Computed values

- TlHfPS$_{5}$ (space group No. 2): HSE06 computed least direct gap 2.91 eV, computed band gap with spin-orbit coupling 2.69 eV, computed least direct gap with spin-orbit coupling 2.90 eV
- MgAl2O4 (space group Pnma): HSE06 computed least direct gap 5.87 eV, computed band gap with spin-orbit coupling 5.87 eV
- Na$_{2}$NiMnO$_{4}$ (space group No. 10): HSE06 computed least direct gap 2.63 eV
- C$_{6}$H$_{10}$N$_{4}$ (space group No. 14): r²SCAN+rVV10 computed least direct gap 3.26 eV
- FeAl$_{2}$Cl$_{8}$ (space group No. 12): r²SCAN+U+rVV10 computed least direct gap 3.42 eV
- Ba3Ge2B6O16 (space group P-1): r²SCAN computed least direct gap 5.18 eV
- NaBa2Cu3S5 (space group C2/m): HSE06 computed least direct gap 2.07 eV, computed band gap with spin-orbit coupling 1.55 eV
- LiBaHoS$_{3}$ (space group No. 63): HSE06 (remark: 4f levels left out) computed least direct gap 2.90 eV
- Na$_{2}$NdHoO$_{4}$ (space group No. 119): HSE06 (remark: 4f levels left out) computed least direct gap 5.37 eV
- C$_{16}$H$_{10}$O$_{4}$ (space group No. 14): HSE06 computed least direct gap 2.56 eV, computed band gap with spin-orbit coupling 2.54 eV
- Mn$_{2}$V$_{3}$Sb(PO$_{4}$)$_{6}$ (space group No. 1): HSE06 computed least direct gap 3.26 eV, computed band gap with spin-orbit coupling 3.21 eV
- NaSrYBr6 (space group P-31c): HSE06 computed least direct gap 5.40 eV, computed band gap with spin-orbit coupling 5.17 eV
- K$_{2}$MnRh$_{2}$S$_{6}$ (space group No. 12): HSE06 computed least direct gap 1.64 eV
- Li$_{2}$Eu$_{5}$O$_{8}$ (space group No. 12): HSE06 computed least direct gap 0.54 eV
- UK₃F₇ (space group No. 88): HSE06 computed least direct gap 3.77 eV
- SrYIrO$_{6}$ (space group No. 163): HSE06 computed least direct gap 0.45 eV
- C$_{8}$H$_{20}$Cl$_{3}$NPd (space group No. 12): HSE06 computed least direct gap 3.38 eV, computed band gap with spin-orbit coupling 3.32 eV
- Na$_{3}$Ag$_{3}$MnCl$_{8}$ (space group No. 166): HSE06 computed least direct gap 4.28 eV
- NH$_{4}$LaCl$_{4}$ (space group No. 88): HSE06 computed least direct gap 5.67 eV, computed band gap with spin-orbit coupling 5.59 eV
- Li2Sc2Pd2PbSn (space group P-4m2): r²SCAN computed least direct gap 0.54 eV, computed band gap with spin-orbit coupling 0.42 eV
- NaAgZrSe3 (space group P21/m): HSE06 computed least direct gap 1.19 eV, computed band gap with spin-orbit coupling 1.09 eV
- Dion–Jacobson RbLaNb$_{2}$O$_{7}$ (space group No. 74): HSE06 computed least direct gap 3.47 eV, computed band gap with spin-orbit coupling 3.43 eV
- K$_{2}$NaAs$_{2}$ (space group No. 15): HSE06 computed least direct gap 0.31 eV
- TlLaIn$_{2}$Cl$_{6}$ (space group No. 146): HSE06 computed least direct gap 3.93 eV, computed band gap with spin-orbit coupling 3.57 eV, computed least direct gap with spin-orbit coupling 3.75 eV